a search for other structures (r2SCAN, from learned potentials' guesses) predicts that Nd2Cd5S8 (neodymium cadmium sulfide) in P2/m has a height above the crystal of the lowest other structure that a search finds of -23 meV per atom.